Calculated properties

Zr4NiPd in #124 by r2SCAN meta-GGA => bare plasma frequency ωpl 2.54 eV, √⟨v_F²⟩ 2.14 ×10⁵ m/s, figure of merit ρ0λ 17.9 ×10⁻¹⁶ Ω m², minimum unscreened plasma frequency 2.52 eV, max. plasma freq. 2.59 eV, ρλ product along the best axis 16.3 ×10⁻¹⁶ Ω m²
Mn2CoAu in #123 by r2SCAN meta-GGA => bare plasma frequency ωpl 3.99 eV, √⟨v_F²⟩ 5.23 ×10⁵ m/s, figure of merit ρ0λ 18.4 ×10⁻¹⁶ Ω m², minimum unscreened plasma frequency 1.90 eV, max. plasma freq. 4.70 eV, ρλ product along the best axis 13.8 ×10⁻¹⁶ Ω m²
Sc6Se2S3 in #12 by r2SCAN meta-GGA => bare plasma frequency ωpl 2.53 eV, √⟨v_F²⟩ 3.25 ×10⁵ m/s, figure of merit ρ0λ 28.2 ×10⁻¹⁶ Ω m², minimum unscreened plasma frequency 1.93 eV, max. plasma freq. 2.83 eV, ρλ product along the best axis 22.2 ×10⁻¹⁶ Ω m²
Ca3Pd5Zn6 in #59 by r2SCAN meta-GGA => bare plasma frequency ωpl 4.26 eV, √⟨v_F²⟩ 5.70 ×10⁵ m/s, figure of merit ρ0λ 16.7 ×10⁻¹⁶ Ω m², minimum unscreened plasma frequency 3.60 eV, max. plasma freq. 5.08 eV, ρλ product along the best axis 12.0 ×10⁻¹⁶ Ω m²